Formula & Space group & System & Method & ΔE_rxn for hydrolytic decomposition yielding HCl [eV per H₂O] \\
\hline
K2ThCl6 & P-62m & anion: Cl & r²SCAN+rVV10 & 0.30 \\